[r²SCAN shifted to the HSE06 gap] NASICON-type magnesium titanium phosphate: E_onset (direct absorption, α = 1/μm) = 4.58 eV, calculated absorption onset energy minus bandgap = 0.23 eV, E_onset (direct absorption, α = 10/μm) = 4.79 eV, coefficient of direct absorption for 589 nm light = 0.00 per μm, photovoltaic efficiency limit of a 0.5 μm film from direct optical transitions = 0.0 %
[r²SCAN+rVV10 shifted to the HSE06 gap] C20H24N2O6S2 in P-1, triclinic: E_onset (direct absorption, α = 1/μm) = 5.10 eV, calculated absorption onset energy minus bandgap = 0.24 eV, E_onset (direct absorption, α = 10/μm) = 5.20 eV, coefficient of direct absorption for 589 nm light = 0.00 per μm, photovoltaic efficiency limit of a 0.5 μm film from direct optical transitions = 0.0 %
[r²SCAN+rVV10 shifted to the HSE06 gap] ErPbCsCl6 in P312, trigonal (remark: 4f levels left out): E_onset (direct absorption, α = 1/μm) = 5.69 eV, calculated absorption onset energy minus bandgap = 0.14 eV, E_onset (direct absorption, α = 10/μm) = 5.72 eV, coefficient of direct absorption for 589 nm light = 0.00 per μm, photovoltaic efficiency limit of a 0.5 μm film from direct optical transitions = 0.0 %
[r²SCAN shifted to the HSE06 gap] TiGaCsO4 in Cm, monoclinic: E_onset (direct absorption, α = 1/μm) = 5.76 eV, calculated absorption onset energy minus bandgap = 0.13 eV, E_onset (direct absorption, α = 10/μm) = 6.23 eV, coefficient of direct absorption for 589 nm light = 0.00 per μm, photovoltaic efficiency limit of a 0.5 μm film from direct optical transitions = 0.0 %
[r²SCAN+rVV10 shifted to the HSE06 gap] beryllium phosphinate in P41212, tetragonal: E_onset (direct absorption, α = 1/μm) = 7.65 eV, calculated absorption onset energy minus bandgap = 0.13 eV, E_onset (direct absorption, α = 10/μm) = 8.20 eV, coefficient of direct absorption for 589 nm light = 0.00 per μm, photovoltaic efficiency limit of a 0.5 μm film from direct optical transitions = 0.0 %
[r²SCAN+U shifted to the HSE06 gap] MnHgLi2Cl6 in R3, rhombohedral: E_onset (direct absorption, α = 1/μm) = 3.66 eV, calculated absorption onset energy minus bandgap = 0.42 eV, E_onset (direct absorption, α = 10/μm) = 3.85 eV, coefficient of direct absorption for 589 nm light = 0.00 per μm, photovoltaic efficiency limit of a 0.5 μm film from direct optical transitions = 0.9 %
[r²SCAN+rVV10 shifted to the HSE06 gap] K4HBrCl2 in P2/m, monoclinic: E_onset (direct absorption, α = 1/μm) = 5.10 eV, calculated absorption onset energy minus bandgap = 0.19 eV, E_onset (direct absorption, α = 10/μm) = 5.26 eV, coefficient of direct absorption for 589 nm light = 0.00 per μm, photovoltaic efficiency limit of a 0.5 μm film from direct optical transitions = 0.0 %
[r²SCAN shifted to the HSE06 gap] KGaGeO4 in P31c: E_onset (direct absorption, α = 1/μm) = 5.57 eV, calculated absorption onset energy minus bandgap = 0.46 eV, E_onset (direct absorption, α = 10/μm) = 5.97 eV, coefficient of direct absorption for 589 nm light = 0.00 per μm, photovoltaic efficiency limit of a 0.5 μm film from direct optical transitions = 0.0 %
[r²SCAN shifted to the HSE06 gap] Sc2Se2O10Te in P21/c, monoclinic: E_onset (direct absorption, α = 1/μm) = 5.46 eV, calculated absorption onset energy minus bandgap = 0.08 eV, E_onset (direct absorption, α = 10/μm) = 5.79 eV, coefficient of direct absorption for 589 nm light = 0.00 per μm, photovoltaic efficiency limit of a 0.5 μm film from direct optical transitions = 0.0 %
[r²SCAN+rVV10 shifted to the HSE06 gap] BaSCl in Immm, orthorhombic: E_onset (direct absorption, α = 1/μm) = 5.18 eV, calculated absorption onset energy minus bandgap = 1.75 eV, E_onset (direct absorption, α = 10/μm) = 5.39 eV, coefficient of direct absorption for 589 nm light = 0.00 per μm, photovoltaic efficiency limit of a 0.5 μm film from direct optical transitions = 0.1 %
[r²SCAN+U shifted to the HSE06 gap] FeAgP2O7 in P21/c, monoclinic: E_onset (direct absorption, α = 1/μm) = 3.43 eV, calculated absorption onset energy minus bandgap = 0.01 eV, E_onset (direct absorption, α = 10/μm) = 3.49 eV, coefficient of direct absorption for 589 nm light = 0.00 per μm, photovoltaic efficiency limit of a 0.5 μm film from direct optical transitions = 1.6 %
[r²SCAN shifted to the HSE06 gap] Zn7V3O12(SO4)(OH)3 in P63mc: E_onset (direct absorption, α = 1/μm) = 4.56 eV, calculated absorption onset energy minus bandgap = 0.22 eV, E_onset (direct absorption, α = 10/μm) = 4.78 eV, coefficient of direct absorption for 589 nm light = 0.00 per μm, photovoltaic efficiency limit of a 0.5 μm film from direct optical transitions = 0.0 %
[r²SCAN shifted to the HSE06 gap] CaAl4S7 in Pmn21: E_onset (direct absorption, α = 1/μm) = 4.83 eV, calculated absorption onset energy minus bandgap = 0.31 eV, E_onset (direct absorption, α = 10/μm) = 5.16 eV, coefficient of direct absorption for 589 nm light = 0.00 per μm, photovoltaic efficiency limit of a 0.5 μm film from direct optical transitions = 0.0 %
[r²SCAN+U+rVV10 shifted to the HSE06 gap] népouite (1:1 nickel phyllosilicate) in P31m, trigonal: E_onset (direct absorption, α = 1/μm) = 5.77 eV, calculated absorption onset energy minus bandgap = 1.24 eV, E_onset (direct absorption, α = 10/μm) = 6.26 eV, coefficient of direct absorption for 589 nm light = 0.00 per μm, photovoltaic efficiency limit of a 0.5 μm film from direct optical transitions = 0.0 %
[r²SCAN+U shifted to the HSE06 gap] Co3(PO4)2·H2O in P21/c: E_onset (direct absorption, α = 1/μm) = 4.72 eV, calculated absorption onset energy minus bandgap = 0.17 eV, E_onset (direct absorption, α = 10/μm) = 6.16 eV, coefficient of direct absorption for 589 nm light = 0.00 per μm, photovoltaic efficiency limit of a 0.5 μm film from direct optical transitions = 0.0 %
[r²SCAN+rVV10 shifted to the HSE06 gap] NaAuI2 in R-3m: E_onset (direct absorption, α = 1/μm) = 4.09 eV, calculated absorption onset energy minus bandgap = 0.61 eV, E_onset (direct absorption, α = 10/μm) = 5.04 eV, coefficient of direct absorption for 589 nm light = 0.00 per μm, photovoltaic efficiency limit of a 0.5 μm film from direct optical transitions = 0.1 %